Simulation summary

Crystal, Space group, Case, Method, Result
NbRu5Al4, P4/mmm, -, BLYP, mean density of states in a window of roughly ±0.2 eV centred on E_F 0.660 states/eV per atom
Ta2WMoC2, Pm, -, v2-sregTM, mean density of states in a window of roughly ±0.2 eV centred on E_F 0.420 states/eV per atom
YSc2InN, P4/mmm, [110] axis strained uniaxially by +0.75%, r2SCAN, mean density of states in a window of roughly ±0.2 eV centred on E_F 0.475 states/eV per atom; E_strained − E_unstrained 0.735 meV atom⁻¹; uniaxial stress σ (positive in tension) 1.611 GPa
Pt4GaAl3, P4/mmm, -, r2SCAN, mean density of states in a window of roughly ±0.2 eV centred on E_F 0.312 states/eV per atom
Ti4AuAg, P4/mmm, -, PBEsol, mean density of states in a window of roughly ±0.2 eV centred on E_F 0.598 states/eV per atom; modulus of rigidity (Hill average) 51.37 GPa; isotropic Young's modulus in the Voigt–Reuss–Hill (VRH) scheme 136.9 GPa; elastic constant C11 219.3 GPa; elastic constant C12 55.35 GPa; elastic constant C13 128.9 GPa
NiSnSb, Pmn21, -, r2SCAN, mean density of states in a window of roughly ±0.2 eV centred on E_F 0.288 states/eV per atom; Drude plasma energy ħω_p averaged over directions 4.927 eV; directionally averaged resistivity–mean free path product 17.33 10⁻¹⁶ Ω m²
RbVTe3, C2221, -, vdW-DF-cx, mean density of states in a window of roughly ±0.2 eV centred on E_F 0.273 states/eV per atom
ScCoFeGe2, I-4m2, -, PBEsol, mean density of states in a window of roughly ±0.2 eV centred on E_F 0.612 states/eV per atom; modulus of rigidity (Hill average) 67.41 GPa; isotropic Young's modulus in the Voigt–Reuss–Hill (VRH) scheme 176.1 GPa; elastic constant C11 221.9 GPa; elastic constant C12 111.7 GPa; elastic constant C13 112.0 GPa
Ti4WCo3, P4/mmm, -, vdW-DF3-opt2, mean density of states in a window of roughly ±0.2 eV centred on E_F 0.973 states/eV per atom
HfZrTi2As2, I4mm, -, LDA, mean density of states in a window of roughly ±0.2 eV centred on E_F 0.502 states/eV per atom
RuRhZnSn, F-43m, -, SOGGA11, mean density of states in a window of roughly ±0.2 eV centred on E_F 0.322 states/eV per atom; mean Fermi velocity ⟨v_F⟩ 7.169 10⁵ m/s
Ti2In, Cmcm, (001) in-plane biaxial strain of -0.75%, PBEsol, mean density of states in a window of roughly ±0.2 eV centred on E_F 1.010 states/eV per atom; E_strained − E_unstrained 1.553 meV atom⁻¹; mean biaxial stress (tension positive) -1.960 GPa